Within r²SCAN molecular dynamics, a recoiling O atom in Al2O3 (corundum structure, bonded to 4 Al, 190-atom cell at 0 K, kicked along [1 -0.64 -0.36 -0.5], 54° from pointing at a bonded neighbour, on a line that passes 0.7 Å from the O atom 2.6 Å ahead) is found to have a peak kinetic energy of any non-PKA atom (11.9 eV recoil) of 2.6 eV, a peak kinetic energy of any non-PKA atom (14.3 eV recoil) of 3.4 eV, a peak kinetic energy of any non-PKA atom (17.2 eV recoil) of 4.4 eV, a peak kinetic energy of any non-PKA atom (20.6 eV recoil) of 4.9 eV, a peak kinetic energy of any non-PKA atom (24.8 eV recoil) of 4.2 eV and a peak kinetic energy of any non-PKA atom (29.7 eV recoil) of 5.6 eV.
Within DFT-PBEsol, orthorhombic Ni2Si (r²SCAN meta-GGA geometry, axes labelled c, a, b from longest to shortest) is found to have an areal ballistic conductance for transport normal to the (111) plane of 0.670 ×10¹⁵ S/m².
The In vacancy paired with N substituting for O in bixbyite In2O3 (charge +2, C1 symmetry, local vibrational mode: the 3rd highest of 3 found about its light atoms) was studied in PBEsol at r²SCAN's lattice (remark: its lab check passed, but had no case like this; the defect has a further local mode, which wasn't calculated), where its vibrational frequency in the harmonic approximation equals 790 cm-1.
Pca2₁ ZrO2 with 6.25% In on cation sites, compensated by vacancies on 1.56% of O sites (stress-free, Zr30In2O63 SQS supercell, one configuration) was studied in r²SCAN+rVV10 (remark: not checked against measurements), where its bulk modulus K (VRH) equals 210 GPa and its Hill shear modulus, GH equals 101 GPa.
single Co atom on freestanding 1H-MoSe2 monolayer with two adjacent Se column vacancies (four Se atoms missing) (at the site where it adsorbs) was studied in r²SCAN+rVV10 (remark: this method missed its lab check), where its out-of-plane distance from the centre plane of the sheet equals 1.28 Å.
Within ωB97M(2)//PBE0-D3(BJ), the gas-phase reaction [BeBr2]2 → 2 BeBr2 (remark: not checked against measurements) is found to have an enthalpy of dissociation at 298 K of 97.2 kJ/mol.
Within ωB97X-D3(BJ), the pre-reaction complex of the gas-phase ligand exchange SnCl4 + SiH3N(CH3)2 → Sn(N(CH3)2)Cl3 + SiH3Cl (S = 0) is found to have a Si-Cl bond distance (bond that forms during the reaction) of 3.20 Å and a Mayer bond order of the new Si–Cl bond made by the reaction of 0.06.
A Zn atom (bonded to 4 O; 3.72 Å from the defect) at an O vacancy (charge 0; the missing O was bonded to 1 In, 1 Ga and 1 Zn; nearest metals In at 1.7 Å, Ga at 1.7 Å, Zn at 2.4 Å, Ga at 3.0 Å and Zn at 3.7 Å) in low-density a-InGaZnO4 model with ρ = 4.75 g·cm⁻³ was studied in DFT-r2SCAN (remark: not checked against measurements; a learned potential made the glass; with the core hole its sign may differ), where its initial-state Zn 1s core-level shift (CLS) from the mean Zn binding energy in the defect-free film equals 0.06 eV and its defect-induced initial-state shift in the Zn 1s binding energy of the same atom equals -0.01 eV.
The reaction Hf* + 4 CH3OH(g) → Hf vacancy holding 4 H + Hf(OCH3)4(g) at a top Hf atom (originally bonded to 5 O) on amorphous HfO2 with an unpassivated surface (surface area of 1.19 nm² per cell) was studied in rev-vdW-DF2//r²SCAN+rVV10 (remark: r2SCAN+rVV10 missed its lab check on which materials etch; one patch of a glass that a learned potential made), where its ΔE_overall per atom removed equals -1.96 eV.
The etch step (*O)2Si(OH)2 + HCOOH(g) → (*O)Si(OCHO)(OH)2 + *OH (HCOOH breaking the Si-O back bond) on α-quartz SiO2(0001) with 9.7 geminal silanols per nm² (1.44 nm² cell) was studied in transition-state theory on rev-vdW-DF2//r²SCAN+rVV10 (remark: r2SCAN+rVV10 missed its lab check on barriers), where its log10(r/s⁻¹) for barrier crossing per vacant site from the gas at 1 Torr and 25 °C equals -28.2, its log10(r/s⁻¹) for barrier crossing per vacant site from the gas at 1 Torr and 250 °C equals -16.1, its log10(r/s⁻¹) for barrier crossing per vacant site from the gas at 1 Torr and 600 °C equals -9.5, its common logarithm of the rate coefficient in s⁻¹ for crossing the barrier from the adsorbed state at 25 °C equals -25.5, its common logarithm of the rate coefficient in s⁻¹ for crossing the barrier from the adsorbed state at 250 °C equals -9.7 and its common logarithm of the rate coefficient in s⁻¹ for crossing the barrier from the adsorbed state at 600 °C equals -1.3.
Within rev-vdW-DF2//r²SCAN+rVV10, the reaction O-H* + HfCp(OMe)3 → O-Hf(OMe)3* + CpH (HfCp(OMe)3 = (cyclopentadienyl)trimethoxohafnium) on amorphous Ta2O5 with 4.7 OH/nm² (A = 1.27 nm² per cell) (remark: r2SCAN+rVV10 missed its lab check on barriers; includes a rearrangement of the surface; one patch of a glass that a learned potential made; the slab has a lower form) is found to have an ETS − EIS, with the adsorbed state as initial state (IS) of 0.83 eV.
a perovskite cell of 4 SrTiO3 units with co-substitution of 1 Sr by La and 1 Ti by Al (+1% biaxially strained (001) film, most favorable arrangement found, P1 structure, a ≤ b in the pseudocubic setting, single-domain fixed-strain response at 0 K) was studied in DFT-PBEsol (remark: the same calculation in r2SCAN+rVV10 missed its lab check; a very soft mode makes the permittivity uncertain normal to the film; for one orientation of the dopants; the cell is polar, so this may be a frozen ferroelectric's response; omits the quantum motion that keeps real SrTiO3 non-polar), where its smallest principal value of the zero-frequency dielectric tensor equals 61.2, its second-largest eigenvalue of the total (electronic + ionic) dielectric tensor equals 138 and its largest principal component of the total (electronic + ionic) static dielectric tensor equals 570.